Simulation summary

AlSb [F-43m]
functional: HSEsol
enthalpy of formation: -0.26 eV/atom
experimental value: formation enthalpy -50.2 kJ/mol

Ca₂ZrSi₆ [P3̄m1]
functional: DFT-r2SCAN
enthalpy of formation: -0.35 eV/atom

In₃BrCl₂ [Cmcm]
functional: r²SCAN+rVV10
enthalpy of formation: -0.92 eV/atom

Ga₅Al₇O₁₈ [P1]
functional: DFT-r2SCAN
enthalpy of formation: -2.79 eV/atom

CdInAlTe₄ [I4̄]
functional: HSEsol
enthalpy of formation: -0.52 eV/atom

LaPtAuSi2 [I4mm]
functional: DFT-r2SCAN
enthalpy of formation: -0.86 eV/atom

Cu5Au4O11 [C2]
functional: DFT-r2SCAN
enthalpy of formation: -0.41 eV/atom

HfPtGa [P6₃/mmc]
functional: DFT-PBE
enthalpy of formation: -0.85 eV/atom

Fe₂OF₃ [C2/m]
functional: r²SCAN+rVV10
enthalpy of formation: -2.28 eV/atom

ReP₂ [Pnnm]
functional: DFT-PBE
enthalpy of formation: -0.32 eV/atom

BaNiS₂ [P4/nmm]
functional: DFT-r2SCAN
enthalpy of formation: -1.44 eV/atom

K₄BaF₆ [C2/m]
functional: DFT-HSE06
enthalpy of formation: -3.07 eV/atom

K₄AgInTe₄ [I222]
functional: r²SCAN+rVV10
enthalpy of formation: -0.95 eV/atom

Na4Al3Si3O13 [C2]
functional: DFT-r2SCAN
enthalpy of formation: -2.77 eV/atom

InAcO3 [Pnma]
functional: DFT-r2SCAN
enthalpy of formation: -2.79 eV/atom

HfV₂ [I4₁/amd]
functional: DFT-r2SCAN
enthalpy of formation: 0.03 eV/atom

CuScTe₂ [P3m1]
functional: DFT-r2SCAN
enthalpy of formation: -0.90 eV/atom

Lu₃ZnN [Pm3̄m]
functional: DFT-r2SCAN
enthalpy of formation: -0.95 eV/atom

Cs₃FeS₃ [P6₃/m]
functional: DFT-r2SCAN
enthalpy of formation: -1.08 eV/atom

NaLiSi₂O₅ [C222₁]
functional: DFT-r2SCAN
enthalpy of formation: -2.73 eV/atom

NaScSe₂ [Pmmn]
functional: DFT-r2SCAN
enthalpy of formation: -1.80 eV/atom

delafossite copper scandium oxide [R3̄m]
functional: r²SCAN+rVV10
enthalpy of formation: -2.62 eV/atom

Li₂CaBi [Fm3̄m]
functional: DFT-r2SCAN
enthalpy of formation: -0.46 eV/atom

FrLaS2 [R-3m]
functional: r²SCAN+rVV10
enthalpy of formation: -2.15 eV/atom

CsV₃Pb₄Bi [P6/mmm]
functional: DFT-r2SCAN
enthalpy of formation: -0.02 eV/atom

Na₂Bi₂MnTe₅ [P2/m]
functional: DFT-r2SCAN
enthalpy of formation: -0.54 eV/atom

Ni₇In₂Si₈O₂₆ [P1̄]
functional: r²SCAN+U
enthalpy of formation: -2.32 eV/atom

CuCrO(PO₄) [C2/c]
functional: DFT-r2SCAN
enthalpy of formation: -2.01 eV/atom

KBa₂GdTe₄ [I4/mmm]
functional: r²SCAN+rVV10
enthalpy of formation: -1.79 eV/atom

W₂BP [Amm2], no spin
functional: DFT-PBE
enthalpy of formation: -0.31 eV/atom

Cs2PdBr2Cl3 [I4/mmm]
functional: DFT-HSE06
enthalpy of formation: -1.33 eV/atom

FeAg7O2 [R-3m]
functional: DFT-r2SCAN
enthalpy of formation: -0.43 eV/atom